Relaxed structures from a DFT study of these cases:
- W on Ga's site with added H near the interface of amorphous SiO2 on amorphous InGaZnO4
- W on Ga's site near the interface of amorphous SiO2 on amorphous InGaZnO4

They can include metastable forms and reference structures, such as a clean host or a free molecule. Learned potentials proposed many of the starting structures, and made any amorphous part.

A periodic cell (Ga19HIn20O150Si35WZn20, charge +3, net moment 1 μB), relaxed in r2SCAN:
246
Lattice="11 0 0 0 11 0 0 0 26.3236" pbc="T T T"
O 6.865 4.502 0.013
Si 9.404 10.077 0.095
O 7.731 10.021 0.153
O 6.709 1.852 0.306
O 4.6 10.246 0.341
Zn 0.545 5.688 0.534
O 1.635 7.361 0.542
O 9.909 0.545 0.616
Zn 8.735 2.124 0.612
O 4.61 3.695 0.614
Ga 6.274 0.122 0.667
O 1.978 2.381 0.698
O 1.845 10.279 0.705
In 5.452 5.758 0.981
O 9.651 5.903 1.066
O 10.064 8.978 1.108
O 6.807 7.387 1.175
In 0.829 0.866 1.627
Ga 0.938 8.675 1.846
Zn 2.926 3.649 1.941
In 8.795 7.494 1.965
O 9.068 3.181 2.174
O 1.107 4.734 2.228
Zn 4.497 9.61 2.423
O 6.157 10.901 2.452
O 4.359 5.55 2.707
O 2.594 8.587 2.796
Ga 10.654 3.716 2.882
O 6.096 2.955 3.138
O 10.91 7.49 3.112
O 0.591 10.308 3.107
O 3.506 0.123 3.217
O 0.489 2.11 3.29
Zn 7.914 2.552 3.563
Zn 3.605 7.131 3.597
O 3.462 3.027 3.676
O 8.218 8.534 3.721
Ga 5.451 4.53 3.81
Zn 7.43 10.32 3.809
In 5.059 1.308 3.87
Zn 0.845 5.947 3.883
O 5.049 8.431 3.937
O 7.016 5.652 4.011
Ga 2.237 10.088 4.019
O 8.616 0.824 4.229
Zn 6.643 7.495 4.447
O 10.296 4.652 4.512
In 10.686 0.695 4.676
In 10.016 8.241 4.866
O 2.463 6.249 4.957
Ga 2.635 2.325 5.124
O 6.157 10.996 5.196
O 1.813 0.703 5.344
O 7.342 3.127 5.558
O 4.885 4.817 5.58
In 8.3 5.071 5.559
O 2.678 9.152 5.581
Zn 4.968 9.452 5.704
O 10.772 9.89 5.777
O 4.354 1.991 5.946
Zn 10.864 3.734 6.244
O 0.295 7.075 6.17
O 8.661 7.153 6.217
In 7.912 1.175 6.32
O 10.123 1.936 6.294
O 1.881 3.633 6.303
Ga 3.154 5.029 6.264
Ga 2.044 7.626 6.43
O 6.109 7.91 6.458
Ga 5.666 3.377 6.633
In 2.019 10.558 7.149
Zn 5.428 6.3 7.24
O 8.172 10.281 7.167
O 9.502 4.8 7.335
O 3.349 6.551 7.416
Ga 7.602 8.514 7.442
O 6.693 4.798 7.55
O 4.271 10.149 7.463
Ga 4.575 0.97 7.642
Ga 10.116 6.689 7.581
Zn 10.03 9.922 7.575
O 6.223 1.789 7.657
O 4.039 3.961 7.871
O 1.748 8.626 8.149
O 2.819 1.304 8.213
O 0.367 0.048 8.344
Zn 10.448 1.737 8.273
Ga 2.441 3.091 8.446
O 8.556 2.155 8.49
O 9.328 8.214 8.466
Ga 8.041 3.963 8.588
O 0.618 3.259 8.834
O 0.435 6.115 8.803
O 6.757 8.752 9.138
In 2.268 7.005 9.43
In 4.853 9.543 9.448
Ga 6.905 1.371 9.498
O 5.111 0.616 9.643
Zn 4.954 4.194 9.665
Ga 10.784 4.669 9.729
Zn 0.92 9.645 9.788
O 6.705 3.218 9.964
O 8.908 4.963 9.954
O 3.261 3.082 10.238
O 6.066 5.884 10.286
In 8.497 9.294 10.277
O 3.367 5.548 10.44
O 2.718 10.197 10.485
O 4.024 8.051 10.602
O 7.841 0.275 10.68
O 10.342 10.226 10.657
In 3.161 1.137 10.761
Ga 7.741 5.998 11.036
O 1.248 7.928 11.111
O 9.767 2.552 11.33
Ga 4.695 6.513 11.295
O 0.547 4.934 11.381
Ga 10.514 0.847 11.525
Zn 2.428 4.218 11.552
O 8.358 7.611 11.564
O 1.228 1.522 11.821
In 7.814 3.022 11.816
O 6.216 1.671 12.227
In 2.668 9.038 12.261
O 7.491 4.926 12.55
In 0.427 6.766 12.629
Zn 10.816 3.68 12.674
Zn 7.85 0.482 12.788
O 3.655 1.117 12.817
O 4.701 9.144 12.949
O 9.893 0.06 13.137
O 4.617 6.004 13.098
Si 5.1 1.629 13.404
O 2.324 4.606 13.409
Zn 8.369 8.085 13.473
O 10.305 8.371 13.479
O 7.351 9.797 13.458
O 1.312 10.141 13.644
O 10.225 5.456 13.673
O 2.342 7.242 13.653
O 8.291 2.214 13.807
In 1.755 1.321 13.881
Si 10.706 9.881 13.928
O 4.889 3.068 14.048
In 6.075 4.645 14.039
Si 3.177 5.84 13.967
O 10.963 2.537 14.206
W 5.712 9.559 14.331
O 5.534 0.449 14.447
O 6.758 7.845 14.757
Si 9.469 2.492 14.9
H 3.041 8.336 14.904
Si 9.847 5.398 15.26
O 3.7 8.966 15.266
O 9.145 3.969 15.514
O 3.661 5.726 15.518
O 10.239 10.003 15.486
O 8.83 6.628 15.646
O 2.512 1.41 15.727
O 6.521 5.376 15.802
Si 7.225 6.789 15.943
O 9.491 1.444 16.114
O 0.202 5.528 16.118
O 5.362 10.122 16.513
O 7.828 10.519 16.629
Si 9.415 10.899 16.557
Si 3.89 9.418 16.83
O 4.534 3.588 16.872
Si 3.791 5.014 17.005
Si 2.466 0.943 17.246
O 2.689 10.307 17.339
O 6.195 1.522 17.445
O 6.793 7.411 17.365
Si 6.495 10.938 17.441
O 2.278 4.853 17.572
Si 0.73 5.343 17.634
O 4.232 8.207 17.767
O 1.088 1.29 17.99
Si 4.962 2.47 17.961
O 10.022 10.68 18.028
O 4.726 5.819 18.081
O 3.682 1.514 18.154
O 0.652 6.815 18.312
Si 5.444 7.249 18.265
O 10.773 4.321 18.454
Si 10.92 0.692 18.924
O 6.4 10.329 18.924
O 9.98 1.934 19.363
O 5.367 3.171 19.363
O 5.915 7.826 19.709
Si 10.405 3.436 19.77
Si 1.07 7.206 19.817
O 2.578 7.795 19.83
Si 5.862 9.41 20.151
O 0.534 10.916 20.188
O 3.141 4.153 20.401
O 4.3 9.715 20.442
O 0.096 8.326 20.459
O 9.187 4.078 20.65
O 0.726 3.303 20.702
Si 4.711 3.887 20.652
O 1.057 5.861 20.704
O 5.364 5.345 20.971
Si 3.267 8.625 21.038
Si 1.743 4.466 21.136
Si 0.587 9.683 21.22
O 6.676 9.713 21.492
O 2.089 9.432 21.792
O 4.908 2.96 21.962
O 4.014 7.535 21.988
Si 8.823 3.964 22.222
Si 5.06 6.325 22.226
O 7.485 3.101 22.493
O 10.671 10.01 22.489
O 1.97 4.572 22.726
O 6.471 6.974 22.654
O 6.019 0.868 22.935
O 8.621 5.442 22.911
O 8.905 8.118 22.914
Si 6.064 2.47 22.975
O 10.114 3.358 22.987
Si 6.685 10.404 22.97
Si 7.95 6.872 23.26
O 8.254 10.663 23.29
O 4.441 5.394 23.428
Si 9.438 9.584 23.398
Si 2.963 4.923 23.933
O 5.988 9.5 24.105
O 5.72 2.95 24.491
Si 10.547 3.333 24.544
O 0.701 2.213 24.755
O 2.962 3.561 24.83
O 2.42 6.213 24.769
O 7.775 6.868 24.892
O 9.896 9.612 24.956
O 2.888 8.972 25.098
O 2.959 0.803 25.166
O 10.912 4.803 25.178
O 9.125 3.059 25.328
Si 2.197 2.25 25.401
In 8.747 5.162 25.727
Si 2.831 7.459 25.723
In 6.334 8.307 25.677
Si 3.07 10.363 25.943
Si 5.896 3.193 26.073
O 4.402 7.211 26.194

A periodic cell (Ga19HIn20O150Si35WZn20), relaxed in r2SCAN:
246
Lattice="11 0 0 0 11 0 0 0 26.3236" pbc="T T T"
O 4.77 10.287 0.003
Si 9.336 10.083 0.129
O 7.643 9.977 0.16
O 6.731 1.89 0.351
O 9.785 0.546 0.501
O 4.653 3.738 0.537
O 1.536 7.46 0.481
Zn 8.839 2.139 0.595
Zn 0.445 5.761 0.606
Ga 6.287 0.161 0.705
O 2.156 2.48 0.712
O 2.12 10.421 0.77
In 5.394 5.792 0.902
O 9.535 6.003 0.989
O 6.607 7.481 1.148
O 9.991 9.006 1.177
In 8.603 7.549 1.878
Ga 0.91 8.666 1.895
Zn 2.981 3.858 1.967
In 1.885 0.969 2.168
O 9.032 3.213 2.175
O 1.049 4.696 2.189
O 6.046 10.759 2.453
O 4.288 5.37 2.638
Zn 4.62 9.341 2.672
O 2.707 8.419 2.789
Ga 10.679 3.572 2.857
O 5.985 2.796 3.111
O 10.962 7.425 3.061
O 0.734 10.213 3.094
O 0.451 1.981 3.321
O 3.5 10.894 3.284
O 3.124 2.506 3.419
Zn 7.846 2.453 3.462
Ga 5.546 4.466 3.734
Zn 3.65 6.956 3.713
O 8.157 8.523 3.651
Zn 7.383 10.253 3.841
O 7.002 5.589 3.861
Zn 0.771 5.859 3.931
In 5.013 1.173 3.975
Ga 2.242 9.807 4.121
O 8.556 0.779 4.196
O 5.137 8.167 4.201
O 10.349 4.464 4.499
In 10.633 0.551 4.621
Zn 6.824 7.362 4.842
In 9.951 8.13 4.758
O 2.433 6.058 4.895
Ga 2.521 2.164 5.137
O 6.123 10.841 5.23
In 8.378 4.903 5.346
O 1.742 0.503 5.372
O 4.764 4.505 5.401
O 7.302 3.095 5.497
O 2.682 8.942 5.642
O 10.661 9.768 5.716
O 8.584 6.915 5.801
O 4.214 1.83 5.881
Zn 5.012 9.256 5.916
O 0.204 6.906 6.016
In 7.933 1.196 6.315
O 10.123 1.773 6.304
O 1.85 3.503 6.281
Zn 10.839 3.586 6.331
Ga 3.171 4.921 6.26
Ga 1.91 7.457 6.444
Ga 5.654 3.458 6.683
O 6.208 7.889 6.894
O 9.423 4.715 7.249
In 1.956 10.406 7.223
O 8.195 10.398 7.297
O 3.084 6.357 7.386
O 6.138 1.776 7.514
Ga 10.046 6.54 7.457
O 4.206 10.097 7.507
Ga 4.48 0.927 7.6
O 6.613 4.865 7.566
Zn 10.029 9.754 7.552
Ga 7.545 8.756 7.834
O 3.999 3.821 7.852
O 1.531 8.525 8.051
O 2.7 1.187 8.199
O 9.246 8.034 8.217
Zn 10.335 1.573 8.346
Zn 5.656 6.541 8.294
O 8.481 2.189 8.415
Ga 2.346 2.983 8.372
O 0.279 10.885 8.498
Ga 7.975 4.025 8.572
O 0.429 5.994 8.648
O 0.518 3.16 8.751
Ga 6.799 1.442 9.322
In 2.289 6.922 9.336
O 4.358 7.54 9.483
O 6.819 9.123 9.482
O 5.021 0.694 9.558
In 4.756 9.549 9.584
Ga 10.796 4.629 9.672
O 6.613 3.27 9.838
Zn 4.804 3.99 9.773
O 8.959 4.913 9.912
Zn 0.508 9.433 9.916
O 3.082 2.97 10.184
O 6.324 5.967 10.306
O 3.45 5.444 10.52
O 7.609 0.74 10.808
In 3.057 1.031 10.766
O 1.176 7.914 10.81
O 10.048 10.305 10.848
O 3.076 10.006 10.857
In 8.039 9.636 11.126
Ga 7.937 5.886 11.214
Ga 4.806 6.504 11.22
O 0.553 4.936 11.338
O 9.772 2.531 11.423
Zn 2.352 4.158 11.525
Ga 10.507 0.86 11.738
In 7.728 2.665 11.7
O 8.798 7.41 11.766
O 1.256 1.459 11.884
O 5.291 8.136 11.966
O 5.694 2.562 12.265
In 0.483 6.936 12.437
Zn 10.49 3.905 12.616
O 7.719 4.615 12.559
O 3.642 1.053 12.991
O 4.672 5.485 12.995
In 3.248 9.743 13.102
O 2.372 6.721 13.293
W 6.072 9.124 13.268
O 6.076 0.138 13.382
O 9.972 0.128 13.417
Si 5.161 1.525 13.403
O 2.531 4.01 13.466
Zn 8.871 7.973 13.622
O 10.305 5.636 13.652
O 10.748 8.529 13.699
Si 3.227 5.467 13.815
In 6.114 4.126 13.915
In 1.83 1.884 13.956
O 1.466 10.561 14.012
Zn 8.014 0.336 14.117
O 8.225 2.222 14.063
O 10.879 2.782 14.165
O 7.746 9.452 14.172
Si 10.937 10.057 14.213
O 6.233 7.511 14.307
O 5.272 2.38 14.739
Si 9.494 2.661 15.002
Si 9.765 5.578 15.173
O 8.582 6.751 15.269
H 3.455 7.806 15.337
O 3.393 8.773 15.325
O 3.535 5.69 15.423
O 9.133 4.148 15.55
O 6.449 5.204 15.589
Si 6.919 6.705 15.55
O 10.329 10.127 15.741
O 2.226 1.926 15.933
O 9.704 1.643 16.243
O 10.971 5.879 16.186
O 5.227 10.528 16.313
O 7.844 10.893 16.503
Si 3.883 9.644 16.628
Si 9.464 0.105 16.696
O 4.39 3.731 16.982
Si 3.64 5.137 16.957
O 6.602 7.459 16.951
O 2.635 10.539 17.051
Si 6.412 0.146 17.262
Si 2.393 1.141 17.294
O 6.192 1.731 17.451
O 2.116 5.039 17.529
Si 0.592 5.58 17.638
O 4.308 8.595 17.74
O 4.536 6.089 17.936
Si 4.917 2.589 17.976
Si 5.398 7.447 18.042
O 1.098 1.3 18.247
O 3.672 1.59 18.203
O 9.887 10.857 18.224
O 0.595 7.03 18.359
O 10.649 4.55 18.475
O 6.45 10.42 18.708
Si 10.831 0.845 19.108
O 9.906 2.143 19.416
O 5.392 3.259 19.377
O 6.04 7.915 19.469
Si 10.338 3.649 19.788
Si 1.136 7.377 19.826
O 2.631 7.985 19.766
Si 5.987 9.492 19.95
O 3.126 4.121 20.375
O 4.452 9.812 20.373
O 0.306 0.106 20.454
O 0.185 8.47 20.536
O 0.679 3.481 20.672
Si 4.703 3.936 20.654
O 9.171 4.304 20.727
O 1.194 6.011 20.675
O 5.269 5.432 20.918
Si 3.364 8.791 20.967
Si 1.768 4.569 21.105
Si 0.645 9.808 21.34
O 6.858 9.794 21.264
O 2.223 9.668 21.704
O 4.045 7.665 21.926
O 4.946 3.032 21.972
Si 5.044 6.418 22.177
Si 8.842 4.05 22.293
O 7.526 3.142 22.477
O 6.511 6.981 22.501
O 1.989 4.653 22.69
O 10.867 9.902 22.731
O 6.126 0.878 22.788
Si 6.814 10.412 22.783
Si 6.115 2.475 22.941
O 8.936 8.104 22.869
O 10.158 3.439 23
O 8.587 5.466 23.107
O 8.38 10.675 23.148
Si 7.899 6.95 23.284
O 4.431 5.52 23.406
Si 9.484 9.539 23.439
O 6.124 9.423 23.834
Si 2.951 5.03 23.916
O 5.777 2.891 24.47
Si 10.576 3.415 24.575
O 2.359 6.334 24.685
O 0.744 2.321 24.792
O 2.975 3.675 24.808
O 7.633 6.997 24.888
O 2.834 9.068 25.038
O 9.768 9.47 25.014
O 3.003 0.907 25.09
O 10.921 4.896 25.183
O 9.138 3.138 25.312
Si 2.248 2.34 25.42
In 8.718 5.25 25.618
In 6.17 8.48 25.637
Si 2.742 7.56 25.68
Si 3.162 10.458 25.859
Si 5.951 3.21 26.048
O 4.297 7.269 26.157
O 6.873 4.559 26.258

A periodic cell (Ga19HIn20O150Si35WZn20, charge +4), relaxed in r2SCAN:
246
Lattice="11 0 0 0 11 0 0 0 26.3236" pbc="T T T"
O 6.861 4.514 0.027
Si 9.401 10.092 0.102
O 7.729 10.031 0.167
O 6.7 1.864 0.298
O 4.581 10.265 0.351
Zn 0.538 5.691 0.524
O 1.626 7.368 0.548
O 9.906 0.558 0.626
Zn 8.731 2.137 0.594
O 4.6 3.706 0.616
Ga 6.266 0.134 0.658
O 1.956 2.396 0.687
O 1.836 10.288 0.714
In 5.444 5.772 0.979
O 9.645 5.9 1.066
O 10.062 8.99 1.114
O 6.796 7.402 1.185
In 0.822 0.876 1.631
Ga 0.93 8.682 1.838
Zn 2.929 3.644 1.927
In 8.794 7.499 1.951
O 9.086 3.159 2.179
O 1.107 4.735 2.225
Zn 4.478 9.622 2.402
O 6.15 10.91 2.447
O 4.367 5.554 2.715
O 2.584 8.591 2.797
Ga 10.665 3.709 2.883
O 6.105 2.945 3.148
O 10.912 7.489 3.11
O 0.582 10.313 3.119
O 3.496 0.128 3.234
O 0.519 2.115 3.317
Zn 7.92 2.532 3.555
Zn 3.6 7.133 3.58
O 3.474 3.039 3.674
O 8.22 8.524 3.721
Ga 5.443 4.516 3.81
Zn 7.427 10.308 3.785
In 5.065 1.299 3.865
Zn 0.854 5.946 3.864
O 5.042 8.441 3.914
O 7.013 5.631 4.02
Ga 2.23 10.08 4.021
O 8.616 0.806 4.23
Zn 6.627 7.479 4.39
O 10.3 4.639 4.522
In 10.683 0.684 4.675
In 10.022 8.237 4.859
O 2.47 6.235 4.952
Ga 2.623 2.309 5.092
O 6.164 10.986 5.195
O 1.807 0.691 5.363
In 8.321 5.043 5.539
O 7.345 3.111 5.577
O 4.894 4.8 5.596
O 2.663 9.141 5.587
Zn 4.972 9.438 5.682
O 10.76 9.882 5.798
O 4.341 1.974 5.947
Zn 10.868 3.702 6.241
O 0.301 7.065 6.165
O 8.669 7.125 6.215
In 7.896 1.136 6.31
O 10.115 1.912 6.302
O 1.885 3.609 6.298
Ga 3.152 5.004 6.253
Ga 2.054 7.598 6.413
O 6.105 7.882 6.412
Ga 5.67 3.345 6.636
Zn 5.45 6.263 7.18
O 8.143 10.246 7.196
In 1.995 10.538 7.151
O 9.498 4.774 7.355
O 3.351 6.526 7.412
Ga 7.612 8.454 7.392
O 4.27 10.123 7.449
Ga 4.565 0.945 7.618
O 6.664 4.743 7.609
Ga 10.128 6.661 7.566
Zn 10.004 9.915 7.585
O 6.212 1.749 7.664
O 4.031 3.929 7.883
O 1.772 8.596 8.163
O 2.821 1.272 8.253
Zn 10.437 1.708 8.273
O 0.352 0.016 8.383
Ga 2.444 3.071 8.436
O 8.538 2.093 8.489
O 9.345 8.169 8.46
Ga 8.038 3.909 8.603
O 0.621 3.225 8.804
O 0.458 6.106 8.801
O 6.761 8.612 9.095
In 2.314 6.963 9.413
In 4.912 9.502 9.395
Ga 6.919 1.292 9.494
Zn 4.997 4.172 9.643
O 5.112 0.561 9.656
Ga 10.801 4.649 9.68
Zn 0.912 9.531 9.746
O 6.71 3.131 10.003
O 8.932 4.874 9.992
In 8.481 9.147 10.249
O 3.255 3.069 10.273
O 6.136 5.817 10.313
O 3.47 5.555 10.419
O 2.64 10.175 10.497
O 7.813 0.111 10.678
In 3.13 1.105 10.701
O 4.107 8.097 10.663
O 10.351 10.01 10.675
Ga 7.789 5.898 11.097
O 9.701 2.304 11.211
O 1.37 7.772 11.181
O 0.566 4.773 11.346
Ga 4.79 6.534 11.275
Ga 10.505 0.645 11.472
Zn 2.498 4.284 11.543
O 8.265 7.558 11.651
O 1.163 1.5 11.846
In 7.827 2.917 11.829
In 2.712 9.053 12.248
O 6.26 1.51 12.257
Zn 10.971 3.275 12.374
O 7.499 4.809 12.587
In 0.637 6.584 12.708
Zn 7.892 0.31 12.766
O 3.635 1.009 12.788
O 4.822 9.248 12.979
O 4.721 6.062 13.107
O 9.882 10.939 13.116
Si 5.066 1.573 13.336
O 2.256 5.036 13.317
Zn 8.623 7.852 13.524
O 10.494 8.3 13.52
O 10.123 5.565 13.585
O 7.42 9.616 13.69
O 1.342 10.165 13.671
O 8.324 2.115 13.786
O 2.56 7.512 13.805
In 1.755 1.262 13.921
O 4.808 3.044 13.89
In 6.066 4.57 14.048
Si 3.306 6.058 13.999
Si 10.755 9.83 13.958
O 10.99 2.577 14.158
O 5.547 0.426 14.443
W 5.744 9.586 14.424
Si 9.491 2.519 14.85
H 3.155 8.471 14.822
Si 9.734 5.462 15.137
O 6.253 7.888 15.106
O 8.587 6.727 15.33
O 3.787 9.129 15.27
O 9.084 4.008 15.407
O 3.725 5.763 15.527
O 10.241 10.007 15.496
O 2.564 1.399 15.743
O 6.47 5.301 15.824
Si 7.055 6.757 16.001
O 9.57 1.493 16.086
O 10.981 5.702 16.12
O 5.402 10.215 16.576
Si 9.455 10.955 16.558
O 7.857 10.611 16.656
O 4.465 3.615 16.896
Si 3.939 9.478 16.872
Si 3.731 5.05 17.023
Si 2.494 0.961 17.277
O 2.168 4.926 17.443
O 2.711 10.321 17.39
Si 6.544 0.024 17.504
O 6.224 1.604 17.477
O 6.856 7.218 17.523
Si 0.628 5.447 17.592
O 4.313 8.213 17.713
O 1.119 1.341 18.001
Si 4.962 2.522 17.991
O 10.064 10.734 18.024
O 4.629 5.834 18.144
O 3.719 1.517 18.179
O 0.636 6.904 18.296
Si 5.436 7.222 18.343
O 10.702 4.413 18.426
Si 10.934 0.761 18.933
O 6.445 10.38 18.968
O 9.975 2.004 19.319
O 5.37 3.236 19.377
Si 10.371 3.511 19.745
Si 1.073 7.285 19.8
O 2.582 7.88 19.803
O 5.889 7.873 19.754
O 0.522 0.001 20.215
Si 5.863 9.463 20.184
O 3.127 4.198 20.378
O 0.098 8.402 20.445
O 4.298 9.784 20.436
O 9.154 4.127 20.638
O 0.702 3.385 20.658
Si 4.694 3.943 20.664
O 1.072 5.936 20.681
O 5.343 5.404 20.977
Si 3.261 8.693 21.034
Si 1.731 4.529 21.113
Si 0.578 9.75 21.228
O 6.664 9.742 21.532
O 2.084 9.496 21.789
O 4.885 3.009 21.967
O 3.998 7.595 21.982
Si 8.802 4.003 22.214
Si 5.037 6.38 22.238
O 7.463 3.142 22.482
O 10.655 10.051 22.497
O 1.953 4.611 22.706
O 6.447 7.02 22.68
O 6.004 0.91 22.935
O 8.602 5.479 22.907
O 8.886 8.158 22.918
Si 6.047 2.512 22.975
O 10.096 3.39 22.968
Si 6.674 10.45 23.003
Si 7.936 6.908 23.266
O 8.244 10.704 23.32
O 4.413 5.437 23.424
Si 9.427 9.619 23.409
Si 2.939 4.945 23.925
O 5.972 9.56 24.147
O 5.708 2.991 24.491
Si 10.53 3.349 24.526
O 0.683 2.227 24.736
O 2.941 3.577 24.814
O 2.397 6.226 24.775
O 7.77 6.893 24.9
O 9.894 9.63 24.963
O 2.875 8.985 25.101
O 2.939 0.815 25.164
O 10.898 4.816 25.168
O 9.108 3.073 25.31
Si 2.176 2.264 25.387
In 8.738 5.176 25.718
Si 2.818 7.471 25.725
In 6.325 8.322 25.683
Si 3.055 10.377 25.942
Si 5.889 3.209 26.075
O 4.39 7.224 26.196

A periodic cell (Ga19HIn20O150Si35WZn20, charge +2, net moment 2 μB), relaxed in r2SCAN:
246
Lattice="11 0 0 0 11 0 0 0 26.3236" pbc="T T T"
O 6.858 4.505 0
O 7.727 10.024 0.141
Si 9.4 10.072 0.099
O 6.713 1.852 0.294
O 4.605 10.248 0.318
Zn 0.546 5.69 0.543
O 1.63 7.366 0.528
O 9.911 0.541 0.607
Zn 8.74 2.119 0.617
O 4.606 3.689 0.602
Ga 6.272 0.126 0.669
O 1.98 2.386 0.693
O 1.846 10.284 0.689
In 5.447 5.758 0.989
O 9.656 5.906 1.069
O 10.054 8.97 1.108
O 6.809 7.379 1.167
In 0.839 0.863 1.628
Ga 0.929 8.669 1.856
Zn 2.92 3.666 1.95
In 8.791 7.484 1.988
O 9.058 3.194 2.164
O 1.106 4.734 2.224
Zn 4.497 9.605 2.424
O 6.152 10.897 2.447
O 4.333 5.533 2.698
O 2.592 8.584 2.786
Ga 10.648 3.718 2.878
O 6.088 2.955 3.122
O 10.909 7.487 3.111
O 0.59 10.303 3.098
O 3.498 0.122 3.194
O 0.475 2.107 3.277
Zn 7.906 2.558 3.561
Zn 3.6 7.126 3.6
O 3.452 3.011 3.672
O 8.212 8.538 3.727
Ga 5.45 4.53 3.805
Zn 7.424 10.322 3.814
In 5.046 1.311 3.867
Zn 0.838 5.943 3.901
O 5.046 8.423 3.925
O 7.013 5.655 3.987
Ga 2.236 10.088 4.014
O 8.612 0.828 4.219
O 10.297 4.652 4.507
Zn 6.64 7.493 4.46
In 10.68 0.697 4.675
In 10.011 8.241 4.873
O 2.464 6.249 4.959
Ga 2.631 2.331 5.133
O 6.146 10.998 5.189
O 1.811 0.703 5.334
O 7.336 3.129 5.55
O 4.883 4.813 5.572
In 8.293 5.076 5.553
O 2.682 9.152 5.573
Zn 4.961 9.45 5.699
O 10.781 9.892 5.772
O 4.349 1.992 5.946
Zn 10.86 3.736 6.244
O 0.295 7.07 6.169
O 8.656 7.155 6.223
In 7.907 1.177 6.316
O 10.117 1.937 6.293
O 1.878 3.637 6.309
Ga 3.159 5.034 6.273
Ga 2.044 7.628 6.43
O 6.104 7.916 6.451
Ga 5.664 3.383 6.632
In 2.015 10.562 7.145
O 8.169 10.283 7.164
O 9.501 4.8 7.337
Zn 5.431 6.317 7.274
O 3.351 6.558 7.422
Ga 7.605 8.512 7.435
O 6.693 4.802 7.549
O 4.267 10.152 7.458
Ga 4.573 0.972 7.639
Ga 10.117 6.688 7.585
Zn 10.029 9.925 7.567
O 6.221 1.791 7.654
O 4.039 3.964 7.872
O 1.745 8.63 8.146
O 2.818 1.307 8.216
O 0.363 0.052 8.345
Zn 10.445 1.74 8.274
Ga 2.438 3.094 8.447
O 8.553 2.156 8.495
O 9.339 8.22 8.467
Ga 8.044 3.969 8.583
O 0.617 3.254 8.847
O 0.435 6.115 8.81
O 6.764 8.741 9.136
In 2.27 7.005 9.427
In 4.857 9.534 9.435
Ga 6.906 1.374 9.492
O 5.115 0.613 9.647
Zn 4.953 4.199 9.665
Ga 10.785 4.668 9.733
Zn 0.918 9.648 9.778
O 6.702 3.221 9.966
O 8.908 4.957 9.964
O 3.263 3.085 10.241
O 6.069 5.892 10.294
In 8.506 9.3 10.263
O 3.371 5.553 10.451
O 2.708 10.205 10.491
O 4.024 8.062 10.625
O 7.843 0.281 10.686
O 10.351 10.225 10.675
In 3.175 1.138 10.759
Ga 7.747 6.007 11.033
O 1.242 7.929 11.11
O 9.774 2.552 11.341
Ga 4.698 6.519 11.304
O 0.547 4.936 11.391
Ga 10.525 0.849 11.525
Zn 2.427 4.22 11.553
O 8.38 7.615 11.563
O 1.235 1.534 11.831
In 7.82 3.031 11.804
O 6.217 1.686 12.243
In 2.668 9.035 12.252
O 7.504 4.934 12.554
In 0.414 6.773 12.62
Zn 10.824 3.675 12.677
Zn 7.858 0.491 12.769
O 3.661 1.13 12.826
O 4.707 9.142 12.961
O 4.617 6.005 13.113
O 9.904 0.07 13.151
Si 5.105 1.636 13.419
O 2.337 4.587 13.421
Zn 8.37 8.101 13.457
O 10.307 8.377 13.496
O 7.359 9.815 13.47
O 10.225 5.459 13.683
O 2.336 7.233 13.661
O 1.32 10.143 13.66
O 8.295 2.219 13.811
In 1.762 1.326 13.88
Si 10.713 9.887 13.935
In 6.082 4.645 14.025
Si 3.173 5.834 13.972
O 4.902 3.062 14.092
O 10.97 2.544 14.224
W 5.72 9.562 14.333
O 5.531 0.448 14.46
O 6.778 7.851 14.759
Si 9.471 2.494 14.903
H 3.042 8.327 14.896
Si 9.849 5.396 15.266
O 3.697 8.955 15.27
O 9.148 3.967 15.529
O 3.648 5.728 15.531
O 10.245 10.006 15.497
O 2.509 1.407 15.736
O 8.837 6.62 15.677
O 6.513 5.382 15.795
Si 7.229 6.787 15.94
O 9.487 1.447 16.123
O 0.209 5.521 16.121
O 5.357 10.117 16.521
O 7.826 10.518 16.631
Si 9.413 10.901 16.558
Si 3.886 9.409 16.828
O 4.525 3.585 16.883
Si 3.789 5.014 17.009
Si 2.466 0.935 17.25
O 2.688 10.299 17.345
O 6.192 1.519 17.447
O 6.791 7.41 17.364
Si 6.492 10.935 17.439
O 2.279 4.855 17.59
Si 0.73 5.341 17.636
O 4.229 8.203 17.773
O 1.09 1.281 17.999
Si 4.958 2.465 17.963
O 10.014 10.678 18.033
O 4.728 5.815 18.086
O 3.681 1.504 18.162
O 0.644 6.814 18.314
Si 5.445 7.246 18.262
O 10.773 4.317 18.456
Si 10.916 0.685 18.927
O 6.401 10.329 18.924
O 9.98 1.929 19.366
O 5.37 3.163 19.366
O 5.917 7.823 19.708
Si 10.406 3.432 19.771
Si 1.068 7.203 19.816
O 2.574 7.795 19.827
Si 5.865 9.407 20.148
O 0.528 10.909 20.193
O 3.141 4.144 20.398
O 4.303 9.711 20.442
O 0.095 8.32 20.465
O 9.186 4.072 20.646
O 0.726 3.298 20.702
Si 4.711 3.881 20.652
O 1.06 5.855 20.699
O 5.363 5.339 20.968
Si 3.268 8.621 21.036
Si 1.745 4.461 21.134
Si 0.586 9.677 21.225
O 6.683 9.713 21.484
O 2.092 9.429 21.79
O 4.907 2.953 21.96
O 4.013 7.528 21.98
Si 8.821 3.965 22.219
Si 5.062 6.32 22.224
O 7.483 3.1 22.487
O 10.676 10.002 22.497
O 6.472 6.972 22.643
O 1.972 4.573 22.721
O 6.023 0.863 22.927
O 8.62 5.448 22.885
O 8.902 8.119 22.907
Si 6.065 2.465 22.975
O 10.112 3.361 22.985
Si 6.691 10.399 22.965
Si 7.949 6.87 23.258
O 8.261 10.665 23.279
O 4.442 5.389 23.422
Si 9.438 9.58 23.402
Si 2.962 4.927 23.931
O 5.999 9.483 24.088
O 5.718 2.946 24.485
Si 10.545 3.339 24.544
O 0.703 2.22 24.746
O 2.419 6.225 24.749
O 2.961 3.566 24.824
O 7.774 6.862 24.885
O 9.892 9.604 24.956
O 2.89 8.976 25.085
O 2.959 0.809 25.152
O 10.91 4.809 25.172
O 9.126 3.059 25.327
Si 2.197 2.254 25.4
In 8.745 5.161 25.745
Si 2.828 7.465 25.716
In 6.33 8.31 25.683
Si 3.071 10.367 25.933
Si 5.895 3.192 26.071
O 4.397 7.208 26.185
